First-principles data

formula, symmetry, system, method, remark, result
quaternary Heusler RuFeCoSi, -, -, MACE-MPA-0 (machine-learned potential), -, E_form -0.32 eV per atom
Pb2SSe, P2_1/m, uniaxially strained by -1.2% along [001], MACE-MPA-0 (machine-learned potential), -, mean atomic volume 28.6 Å^3/atom
Hf8C5, R-3m, (0001) in-plane biaxial strain of -1%, rev-vdW-DF2, -, density of states within about 0.4 eV of the Fermi energy 0.393 states/eV per atom
CsCl-type LaZn, Pm-3m, -, PW91, without LO-TO splitting, highest Γ-point phonon frequency 113 cm^-1
PtCuAl, P3m1, at p = 9 GPa, EAM (force field), doubtful: it relaxed to a cell whose proportions differ from the given one's by over 8%, frequency of the lowest Γ-point optical mode (negative values denote imaginary frequencies) 82.53 cm^-1
Ga2AlPAs2, I-4m2, -, PBEsol+D3(BJ), -, mean atomic volume 21.7 Å^3/atom
GeBiSbTe4, -, "sheet, +2% uniaxial strain in its plane, at right angles to a shortest lattice vector, other dimensions held", HSE06, -, theoretical band-gap energy 0.45 eV
NiAl7, I4/mmm, -, PBEsol, -, density of states within about 0.2 eV of the Fermi energy 0.324 states/eV per atom